According to DFT (PBEsol), hexagonal Pt7Ge3Si (space group P-6m2, #187) (remark: doubtful: it relaxed to a cell whose proportions differ from the given one's by over 8%) has an electronic density of states near the Fermi level (within about 0.4 eV) of 0.403 states/eV per atom. At the DFT (r2SCAN) level, tetragonal Sc2CrCu9 (space group P4/mmm, #123) (on the lattice of Sc2CrNi9) shows an electronic density of states near the Fermi level (within about 0.4 eV) of 0.530 states/eV per atom, a spin polarization near the Fermi level of -3.22 % and a largest single-site spin moment (m_max) of 3.426 μB. According to DFT (r2SCAN), orthorhombic TiAlN2 (space group Pmmn, #59) has an electronic density of states near the Fermi level (within about 0.4 eV) of 0.320 states/eV per atom and a relative energy E_rel (reference: P3m1 ordering) of -126.0 meV/atom. According to DFT (PBEsol), La3Cu (space group Pnma) (+1.5% biaxial strain in the (001) plane) has an electronic density of states near the Fermi level (within about 0.4 eV) of 1.330 states/eV per atom, an E_strain of 2.296 meV/atom and an average in-plane stress (tensile positive) of 0.861 GPa. According to GFN1-xTB (tight binding), VMo3SSe7 (space group Pm) (remark: doubtful: it relaxed to a cell whose proportions differ from the given one's by over 8%) has an electronic density of states near the Fermi level (within about 0.4 eV) of 0.504 states/eV per atom. According to vdW-DF, rhombohedral Sb6AlN3As4 (space group R3m, #160) has an electronic density of states near the Fermi level (within about 0.4 eV) of 0.223 states/eV per atom. According to optPBE-vdW, tetragonal CrPdNi6 (space group P4/mmm, #123) has an electronic density of states near the Fermi level (within about 0.4 eV) of 1.522 states/eV per atom and a largest single-site spin moment (m_max) of 1.067 μB. According to DFT (PBEsol), monoclinic EuS2 (space group P21/c, #14) has an electronic density of states near the Fermi level (within about 0.4 eV) of 2.010 states/eV per atom, a spin polarization near the Fermi level of 91.66 % and a largest single-site spin moment (m_max) of 6.350 μB. At the DFT (PBEsol) level, orthorhombic CsNpCuS3 (space group Cmcm, #63) (+1% uniaxial strain along [010]) shows an electronic density of states near the Fermi level (within about 0.4 eV) of 0.997 states/eV per atom, a spin polarization near the Fermi level of 99.99 %, a largest single-site spin moment (m_max) of 2.921 μB, an E_strain of 0.291 meV/atom and a tension-positive uniaxial stress of 0.408 GPa. According to r2SCAN+D3(BJ), orthorhombic Mo3ReS6Te2 (space group Imm2, #44) (+1.5% biaxial strain in the (010) plane) has an electronic density of states near the Fermi level (within about 0.4 eV) of 0.326 states/eV per atom, an E_strain of 5.280 meV/atom and an average in-plane stress (tensile positive) of 2.867 GPa. At the optB86b-vdW level, monoclinic Ga7Ge5 (space group Cm, #8) shows an electronic density of states near the Fermi level (within about 0.4 eV) of 0.440 states/eV per atom. At the vdW-DF2 level, CoZr4N5 (space group I4/m) (spins ferromagnetic) shows an electronic density of states near the Fermi level (within about 0.4 eV) of 0.303 states/eV per atom, a spin polarization near the Fermi level of -12.34 % and a largest single-site spin moment (m_max) of 1.985 μB.